Si(100)-(2×1), with one Cl on each dimer atom, etch step Cl(g) → Cl (on the site's own Si), with the surface's Ge-Si (the named bond) parted (the first reaction of Cl• near the Si-Ge back bond of (*Ge)(*Si)SiCl2; once the site has reacted with 1 Cl2; Ge in place of one of the site's Si neighbours), 1.18 nm² cell
functional: r2SCAN+rVV10
remark: this method missed its lab check on barriers; another bond may react more easily; includes the strain of a crowded layer; semilocal DFT tends to lower or remove radicals' barriers; the path was followed in a higher electronic state; the saddle may be that of another motion
activation barrier (from the adsorbed state): 0.08 eV
reverse barrier: 2.30 eV

WI4 adsorbed on W(110)
functional: rev-vdW-DF2
remark: some starts fell apart, so it may be short-lived
shortest bond from adsorbate W to surface W: 2.52 Å
shortest bond from adsorbate I to surface W: 2.85 Å
longest W-I bond length within the adsorbate: 3.06 Å

low-density non-crystalline InGaZnO₄ (mass density 4.75 g/cm³), O atom (bonded to 1 Ga and 2 Zn; 3.95 Å from the defect) at an O vacancy (charge +2; the missing O was bonded to 1 In and 2 Ga; nearest metals In at 2.0 Å, Ga at 2.7 Å, Ga at 3.0 Å, Ga at 3.2 Å and Ga at 3.7 Å)
functional: LAK on r2SCAN geometries
remark: such values missed their lab check; a learned potential made the glass; includes a lasting rearrangement of the glass
quadrupole coupling C_Q of ¹⁷O: 3.61 MHz

Ruddlesden-Popper Ba2HfO4, (001) film at 0% biaxial strain, space group I4/mmm
functional: r2SCAN+rVV10
remark: not checked against measurements
share of O in the valence band edge: 0.92
share of Ba in the valence band edge: 0.05
share of Ba in the conduction band edge: 0.93
share of O in the conduction band edge: 0.07

MoO₂I₂/(CH₃)₂NNH₂ thermal ALD process for Mo on Mo(110), doses: 10 Pa for 2 s then 100 Pa for 10 s, with 5 s purges
functional: a mean-field microkinetic model on rev-vdW-DF2 (worse than guessing on published processes)
remark: this model missed its lab check; saturation is unsure, as dense layers rebuild the surface; no growth of Mo; that may be false, as this functional puts deposition too far uphill
net Mo growth per cycle (100 °C): 0.00 atoms/nm²
net Mo growth per cycle (300 °C): 0.00 atoms/nm²

aqueous-phase conversion of [Ti(OH)₂(H₂O)₄]⁺ to [Ti(OH)₃(H₂O)₃] with release of H⁺
functional: r2SCAN-D4/SMD//B3LYP-D4 with 12 explicit outer waters
remark: the same calculation in ωB97M-V/SMD missed its lab check; the method's mean absolute error on like measurements is 2.6 log units
pKa at 25 °C: 6.5

alpha-SnO, hydrogen-hydrogen pair (Hᵢ–Hᵢ), charge state +2
functional: r²SCAN
remark: such values missed their lab check
initial-state O 1s binding-energy shift from the perfect crystal (one atom 3.6 Å from the defect's centre): 0.34 eV
initial-state O 1s binding-energy shift from the perfect crystal (one atom 4.0 Å from the defect's centre): 0.61 eV
initial-state O 1s binding-energy shift from the perfect crystal (one atom 6.2 Å from the defect's centre): 0.50 eV

Si₃N₄(0001) (β phase, NH₂: 6.0 nm⁻², NH: 6.0 nm⁻²), C atom (in CH5GaN; bonded to 3 H and Ga) of the adsorbed product of the step N-GaMe2* + NH3 → N-GaMe(NH2)* + CH4 (earlier: GaMe3 binds at N-H and loses Me as CH4), surface coverage 0.67 nm⁻²
functional: r2SCAN+rVV10
remark: the product may have lower forms
bond length C-H: 1.09 Å
bond length C-Ga: 1.99 Å
height above the adsorbate-free surface's top heavy atom: 2.0 Å

reaction AlH(EtCp)* → AlH* + (EtCp)* on Al-terminated RuAl(100)
functional: rev-vdW-DF2
remark: DFT didn't follow the whole path
Al-C distance in the transition state (breaking bond): 2.49 Å
magnitude of the transition state's imaginary frequency (rigid slab): 55 cm-1
net Bader charge on the adsorbate in the transition state: -0.97 e
zero-point correction to the forward barrier: -0.06 eV

gas-phase reaction SiCl2I2 → SiCl2I + I
functional: a collision-limit estimate on PBE0-D3(BJ) with Lindemann falloff
remark: not checked against measurements
log10 of an upper bound on the rate constant in s⁻¹ (300 °C, in 100 Pa of N2): -10.2

a-InGaZnO (In:Ga:Zn = 1:1:4), Zn atom (bonded to 3 O and 1 H; to 4 O without the defect; 1.83 Å from the defect) at an O vacancy holding one H (charge +1; as H on metal; the missing O was bonded to 1 In and 3 Zn; nearest metals Zn at 1.9 Å, Zn at 1.9 Å, Zn at 1.9 Å, In at 2.4 Å and Zn at 3.4 Å)
functional: r²SCAN
remark: such values missed their lab check; a learned potential made the glass
quadrupole coupling C_Q of ⁶⁷Zn: 25.8 MHz
field-gradient asymmetry η: 0.36

methylated a-SiO₂ (SiOCH model) with 2.8 Si-CH₃ and 1.4 OH per nm², reaction PH2(tBu) → C4H10P* + H* (by P-H scission, with the H going to the surface's O, opening one of the surface's Si-O bonds; PH2(tBu) = (tert-butyl)phosphine), 1.45 nm² supercell, gas pressure 10 Pa
functional: transition-state theory on optB88-vdW//r2SCAN+rVV10
remark: r2SCAN+rVV10 missed its lab check on sticking probabilities; one patch of a glass that a learned potential made; the slab may have a lower form; with estimated vibrations
log10 of the rate constant of the reaction from the adsorbed state in s⁻¹ (250 °C): -17.7

amorphous In-Ga-Zn oxide (In:Ga:Zn = 1:3:6), O atom (bonded to 2 Ga and 2 Zn; 3.13 Å from the defect) at an O vacancy (charge 0; the missing O was bonded to 1 Ga and 3 Zn; nearest metals Zn at 2.1 Å, Zn at 2.1 Å, Zn at 2.5 Å, Ga at 2.6 Å and Ga at 3.1 Å)
functional: HSE06 on r2SCAN geometries
remark: such values missed their lab check; a learned potential made the glass
quadrupole coupling C_Q of ¹⁷O: 2.20 MHz

a 4-layer stack of MoSe2 in AbA BcB CaC AbA stacking, sites lettered from the bottom, anions in capitals
functional: LDA
remark: not checked against measurements; the LDA lacks long-range dispersion
interlayer binding energy (per interface): 12.91 meV/Å²

SnCl⁺ formation via neutral loss of OH from SnCl(OH)⁺ in the gas phase
functional: ωB97M-V//ωB97X-D3(BJ)
remark: not checked against measurements
dissociation energy at 0 K: 1.36 eV

homogeneous gas reaction AlCl₃ + H → AlCl₂ + HCl (abstraction by H)
functional: ωB97M-V//ωB97X-D3(BJ)
reaction enthalpy at 298 K: 58.1 kJ/mol
Gibbs energy of reaction at 100 °C and 1 bar: 39.9 kJ/mol
Gibbs energy of reaction at 200 °C and 1 bar: 35.4 kJ/mol
Gibbs energy of reaction at 300 °C and 1 bar: 31.1 kJ/mol
Gibbs energy of reaction at 400 °C and 1 bar: 27.0 kJ/mol

the reaction SiIN(CH3)2* → N(CH3)2* + SiI* on Si-terminated C49-TiSi2(021) (axes a < c < b)
functional: harmonic transition-state theory on optB88-vdW//rev-vdW-DF2
remark: the same calculation in rev-vdW-DF2 missed its lab check on barriers
log10 of the forward rate constant in s⁻¹ (200 °C): 10.2
log10 of the forward rate constant in s⁻¹ (300 °C): 10.7
log10 of the forward rate constant in s⁻¹ (400 °C): 11.1
log10 of the backward rate constant in s⁻¹ (300 °C, per site at unit coverages): 7.4

Rh [No. 225], In_Rh at the 60° 1/2⟨110⟩ dislocation, b = 1/2⟨110⟩, line direction ⟨110⟩, slip plane (111), defect spacing of 8.0 Å along the line
functional: PBEsol
distance from In to its nearest atom (in the bulk): 2.7 Å
Löwdin charge of In (in the bulk): -0.64 e

gaseous RuF, name: ruthenium monofluoride
functional: binary-encounter-Bethe (BEB) theory on Hartree-Fock orbitals with an ωB97M-V threshold
remark: not checked against measurements; its ionization threshold is unsure; Hartree-Fock's electronic state may differ from DFT's
electron-impact ionization rate coefficient (Maxwellian electrons, kT = 2 eV): 3.1e-16 m³/s
electron-impact ionization rate coefficient (Maxwellian electrons, kT = 3 eV): 2e-15 m³/s
electron-impact ionization rate coefficient (Maxwellian electrons, kT = 5 eV): 1.1e-14 m³/s
electron-impact ionization rate coefficient (Maxwellian electrons, kT = 10 eV): 5.2e-14 m³/s

polar orthorhombic (Pca21) ZrO₂ with Tm on 18.8% of the cation sites and compensating vacancies on 4.69% of the O sites, fully relaxed, single Zr₂₆Tm₆O₆₁ SQS
functional: r2SCAN+rVV10
remark: not checked against measurements; the polar phase is strongly distorted
lattice constant a: 5.232 Å
lattice constant b: 5.129 Å
lattice constant c: 5.141 Å

oxidation of the In–P bond in the InP cluster model InCl₂(H₂O)-PH₂ by H₂O₂ in aqueous solution, stepwise oxidation mechanism, 3 additional explicit waters, etchant concentration 1 mol/L
functional: LC-ωPBE-D3(BJ)/SMD//B3LYP-D4
remark: this method missed its lab check; the change with temperature is unreliable; the metal has fewer neighbors than in many solids, so may react far more easily than its film; the metal may hold too few waters; ωB97M-V's barriers on metals are below measured ones
log10 of the Eyring rate per bond in s⁻¹ (80 °C, 1 mol/L of etchant): -7.5

gaseous SbMe2(NHMe), name: dimethyl(methylamido)antimony
functional: B2GP-PLYP-D3(BJ)//ωB97X-D3(BJ)
remark: not checked against measurements; the ion is at best metastable
adiabatic electron affinity: -0.71 eV
anion vertical detachment energy: 0.49 eV

NiCuSb₂ [No. 164]
functional: TASK
remark: not checked against measurements
Fermi surface area summed over both spins: 25.9 Å⁻²
mean Fermi velocity: 9.66 ×10⁵ m/s
density of states at the Fermi level: 0.328 states/(eV atom)

amorphous TiO₂ surface bearing 4.1 OH groups per nm², reaction O-H* + Hf(OiPr)4 → O-Hf(OiPr)3* + iPrOH (Hf(OiPr)4 = tetraisopropoxohafnium), 1.46 nm² periodic slab model
functional: r2SCAN+rVV10
remark: includes a surface proton's move; one patch of a glass that a learned potential made; the path is probably at a poor site
length of the new Hf-O bond in the product: 2.23 Å